Calculated properties

CuPdO2 (I4122) (temperature: 400) was studied in Boltzmann equation in r2SCAN+U, where its mean relative phonon linewidth at 400 K (BTE, r2SCAN+U) equals 0.80 % and its relative contribution of phonon coherences to the lattice thermal conductivity at 400 K (BTE, r2SCAN+U) equals 0.62 %.